Within r²SCAN+DMFT at 600 K with a fixed double counting, MnFeAs in P-62m, #189 is found to have a relative resistivity variation (assumed scattering rate 1/τ → 0.1/τ) of 1 %, a thermoelectric power factor S²σ of the paramagnetic phase at 600 K from DMFT of 0.1 μW/(cm K²) and a paramagnetic-state electron thermal conductivity at 600 K from dynamical mean-field theory of 6.4 W/(m·K).